Formula & Case & Method & Remark & Result \\
\hline
O vacancy complexed with 2 H near the Al$_{2}$O$_{3}$/Ga-terminated GaAs(001) heterointerface & 0.1 Å into the amorphous Al2O3 from interface 1, the upper cation-terminated (001) face of GaAs against Al2O3 & r2SCAN meta-GGA & one site in one model; one charge is only metastable; the same calculation in HSE06 missed its lab check & 0/-1 CTL relative to the GaAs VBM 1.56 eV \\
P vacancy (V_P) near the heterojunction of pseudomorphic In$_{0.5}$Ga$_{0.5}$P with GaAs(001) & 6.3 Å into the In0.5Ga0.5P from interface 1, at a site bonded to 2 Ga + 2 In & HISS & one site in one model; a metastable level in HSE06; includes a wider rearrangement of the stack; the same calculation in HSE06 missed its lab check & -2/-3 CTL relative to the GaAs VBM 1.52 eV \\
missing As atom near the interface of a HfO$_{2}$ film on GaAs(110) & 7.1 Å into the GaAs from interface 1, the upper (110) face of GaAs against HfO2, at a site bonded to 4 Ga & HISS & one site in one model; one charge is only metastable; the same calculation in HSE06 missed its lab check & +2/+1 CTL relative to the GaAs VBM -0.05 eV \\